wurtzite aluminum nitride (space group P6₃mc), Ge at the Al position paired with the N self-interstitial, charge +1, spin 1/2, about Cs symmetry, nucleus: Al with 4 N at 1.84 to 1.88 Å, 2.54 Å from the atom with the most spin, mean of 2 alike; DD-PBE0 on HSE06 geometries; ²⁷Al C_Q: 10.1 MHz; Voronoi atomic spin population ρ: 0.025 electrons